Computed values

Within r2SCAN meta-GGA, iron triantimonide (FeSb3) (Im-3, cubic) is found to have a net spin moment of 0.00 Bohr magnetons per atom.